First-principles data

## antiferrodistortive SrTiO3, -2% biaxial strain in the (001) plane
DFT (PBE) results
lattice strain Δd/d_0 of the (001) planes: 1.531 %

## K2SbNbO6 (space group P4/mmm), -1.6% biaxial strain in the (001) plane
DFT (PBEsol) results
lattice strain Δd/d_0 of the (001) planes: 0.576 %

## CsMn2P2 (space group I4/mmm), +1.6% biaxial strain in the (001) plane
DFT (PBEsol) results
lattice strain Δd/d_0 of the (001) planes: -1.187 %

## YTaO4 (space group I-4m2), +0.8% biaxial strain in the (001) plane
DFT (r2SCAN) results
lattice strain Δd/d_0 of the (001) planes: -0.958 %

## HfTiN2 (space group P4/mmm), +2% biaxial strain in the (001) plane
DFT (PBEsol) results
lattice strain Δd/d_0 of the (001) planes: -0.847 %

## RuCoSnAl (space group P4mm), -1% biaxial strain in the (001) plane
DFT (PBE) results
lattice strain Δd/d_0 of the (001) planes: 0.797 %

## MnFe4 (space group I4/mmm), -2% biaxial strain in the (001) plane
DFT (PBE) results
remark: doubtful
lattice strain Δd/d_0 of the (001) planes: -4.196 %

## FeGa3 (space group P42/mnm), +3% biaxial strain in the (001) plane
DFT (PBE) results
lattice strain Δd/d_0 of the (001) planes: -3.036 %

## In3Al2P5 (space group I-4m2), -1% biaxial strain in the (001) plane
DFT (PBEsol) results
lattice strain Δd/d_0 of the (001) planes: 1.103 %

## BaSrZr2O6 (space group P4/mmm), +1.5% biaxial strain in the (001) plane
DFT (PBE) results
lattice strain Δd/d_0 of the (001) planes: -0.722 %

## Sr2AsF (space group P4/mmm), -1% biaxial strain in the (001) plane
DFT (PBEsol) results
lattice strain Δd/d_0 of the (001) planes: 0.216 %

## anatase TiO2 (space group I41/amd), -1.5% biaxial strain in the (001) plane
DFT (PBEsol) results
lattice strain Δd/d_0 of the (001) planes: 2.465 %

## LiAg2Al (space group P4/mmm), +0.5% biaxial strain in the (001) plane
DFT (PBE) results
lattice strain Δd/d_0 of the (001) planes: -0.410 %

## W3MoO12 (space group I4mm), -2.4% biaxial strain in the (001) plane
DFT (PBEsol) results
lattice strain Δd/d_0 of the (001) planes: 2.732 %

## BaSrIrO4 (space group I4mm), -1.2% biaxial strain in the (001) plane
DFT (PBEsol) results
lattice strain Δd/d_0 of the (001) planes: 0.688 %

## CoNiIn2 (space group P4/mmm), -0.8% biaxial strain in the (001) plane
DFT (PBEsol) results
lattice strain Δd/d_0 of the (001) planes: 1.206 %

## SrRuO3 (space group I4/mcm), -0.75% biaxial strain in the (001) plane
DFT (PBEsol) results
lattice strain Δd/d_0 of the (001) planes: 0.640 %

## RuIr (space group P4/mmm), +0.75% biaxial strain in the (001) plane
DFT (PBEsol) results
lattice strain Δd/d_0 of the (001) planes: -0.604 %

## MgV2O4 (space group I41/amd), +1% biaxial strain in the (001) plane
DFT (PBEsol) results
lattice strain Δd/d_0 of the (001) planes: -1.285 %

## GaAlN2 (space group P4/mmm), -1.6% biaxial strain in the (001) plane
DFT (PBEsol) results
lattice strain Δd/d_0 of the (001) planes: 1.470 %

## C16 Zr2Rh, -1.5% biaxial strain in the (001) plane
DFT (r2SCAN) results
lattice strain Δd/d_0 of the (001) planes: 1.632 %

## Hf3NbO8 (space group P-4m2), +2% biaxial strain in the (001) plane
DFT (PBE) results
lattice strain Δd/d_0 of the (001) planes: -0.852 %

## Sc2InAl3N6 (space group Amm2), +2% biaxial strain in the (001) plane
DFT (PBE) results
lattice strain Δd/d_0 of the (001) planes: -1.594 %

## LuNi2Si2 (space group I4/mmm), -1% biaxial strain in the (001) plane
DFT (r2SCAN) results
lattice strain Δd/d_0 of the (001) planes: 0.909 %